Computed values

Tl2CS3 [#15] by HSE → total magnetic moment per atom 0.00 Bohr magnetons per atom
CuGePS [R3m] by r²SCAN+rVV10 → total magnetic moment per atom 0.00 Bohr magnetons per atom
CaRu2O6 [P-31m] by r²SCAN → total magnetic moment per atom 0.00 Bohr magnetons per atom
CrTi2Se4 [#12] by r²SCAN → total magnetic moment per atom 0.86 Bohr magnetons per atom
Tb3Ni2Ga9 [#71] by r²SCAN (remark: 4f moments left out) → total magnetic moment per atom 0.00 Bohr magnetons per atom
BiScS3 [#62] by r²SCAN → total magnetic moment per atom 0.00 Bohr magnetons per atom
MoPd2 [#71] by r²SCAN+rVV10 → total magnetic moment per atom 0.00 Bohr magnetons per atom
MnTiO4 [#14] by r²SCAN+U → total magnetic moment per atom 0.00 Bohr magnetons per atom